[HSE06 hybrid DFT] Si, substitutional Zn atom paired with Cr in an interstitial position, charge 0, spin 2, about Cs symmetry, nucleus: Si with 3 Si at 2.34 to 2.38 Å, 1 Zn at 2.43 Å and 1 Cr at 2.70 Å, 2.7 Å from the atom with the most spin (remark: the isotropic part lacks core polarization): isotropic ²⁹Si hyperfine coupling a = -1.72 MHz, axial ²⁹Si hyperfine coupling b (A∥ = a + 2b) = -2.14 MHz
[DD-PBE0 on HSE06 geometries] 4H-SiC, Si-site Mg paired with Si-site vanadium, 4H polytype, charge -2, spin 1/2, on the quasi-cubic site of Si and the quasi-cubic site of Si, about C1 symmetry, nucleus: Si with 4 C at 1.81 to 1.90 Å, 3.1 Å from the atom with the most spin (remark: the isotropic part lacks core polarization): isotropic ²⁹Si hyperfine coupling a = -28.6 MHz, axial ²⁹Si hyperfine coupling b (A∥ = a + 2b) = -1.75 MHz